DFT (PBE) run on Heusler MnPd₂Sb finished: magnetic moment = 1.09 μB per atom; vs experiment: saturation moment per atom = 1.1 μB (L2_1 Heusler)
AM05 run on In₅PdSn₂ [No. 25] (remark: doubtful: it includes the strain energy of another functional's geometry) finished: formation energy = -0.04 eV per atom
LDA+U run on α-NaAlO2 [R-3m] finished: volume = 9.2 Å³ per atom
DFT (r2SCAN) run on CuAu-type LiBi finished: volume = 24.1 Å³ per atom
DFT (PBEsol) run on YAlGe [No. 109] (remark: doubtful) finished: density of states within about 0.2 eV of the Fermi level = 0.140 states/eV per atom
WC run on RuCo [Pm-3m] finished: volume = 12.1 Å³ per atom
DFT (PBEsol) run on GaAlB2N4 [Cm] finished: lowest optical phonon at the zone centre (negative if imaginary) = 188.5 cm⁻¹, mean electronic relative permittivity = 5.154, long-wavelength refractive index (mean over directions) = 2.270
DFT (r2SCAN) run on ordered In₀.₅Ga₀.₅N [No. 156], (0001) in-plane biaxial strain of -0.75% finished: volume = 13.4 Å³ per atom
DFT-LDA run on KCl [No. 225], keeping the RbCl lattice (remark: without LO-TO splitting) finished: highest zone-center phonon = 110 cm⁻¹; vs experiment: unstrained KCl (NaCl structure, Fm-3m): zone-centre TO phonon = 141 cm⁻¹ (300 K, inelastic neutron scattering)
rSCAN run on Rb₂ScAgBr₆ [No. 225], (111) in-plane biaxial strain of +4.5% finished: hole mass (harmonic mean over directions) = 0.741 m_e
rev-vdW-DF2 run on PbSnCO [No. 156] finished: formation energy = 0.01 eV per atom
DFT (PBEsol) run on ordered Sn₀.₂₅Si₀.₇₅C [No. 38], under uniaxial strain of -0.8% in the [100] direction (remark: without LO-TO splitting) finished: highest zone-center phonon = 835 cm⁻¹